Simulation summary

crystal  system  functional  remark  hafnium 4f7/2 core-electron binding energy shift (ΔCEBE) from the same level in the substrate [eV]
HfO2(-111) (monoclinic, clean surface)  surface Hf atom (bonded to 6 O, and to Cl of the adsorbate; 1.4 Å below the adsorbate-free surface's top heavy atom; one of 4 alike) beside reacted WCl6 (split into Cl5W (on Hf and O) and Cl (on Hf)), θ = 0.76 nm⁻²  HSE06 ΔSCF on r2SCAN+rVV10 geometries  its lab check passed, but had no case like this; other products may be lower; less sure for a transition metal in a compound  -0.02